Computed values

ScZn2Sb [I4/mmm], on the lattice of ScAu2Sb
functional: r²SCAN+SOC
calculated band gap: 0.00 eV

PdCuZn [I4mm], on the lattice of PdAuZn
functional: AM05
calculated band gap: 0.00 eV

Fr2MgTe2 (francium magnesium telluride) [Ibam]
functional: GGA-PBEsol
volume per atom: 45.2 Å3/atom

CaCu2SiAs [I4mm], on the lattice of CaPd2SiAs
functional: GGA-PBEsol
phonon-limited basal-plane resistivity at room temperature: 18.52 uOhm cm
phonon-induced electrical resistivity in the c direction at room temperature: 18.65 uOhm cm
EPC constant λ: 0.313
electron mean free path λ (300 K): 10.62 nm

Ga2AlBN4 [P3m1]
functional: DFT-LDA
calculated band gap: 3.11 eV

YLu3Zn2In2 [P-4m2]
functional: GGA-PBEsol
enthalpy of formation: -0.39 eV atom⁻¹

Na2Li2ZrO4 (sodium lithium zirconium oxide) [C2/m]
functional: TASK
remark: doubtful
hole eff. mass (directional harmonic avg.): 1.668 m0

MgPb4S5 (magnesium lead sulfide) [R3m]
functional: GGA-PBEsol
hole eff. mass (directional harmonic avg.): 0.857 m0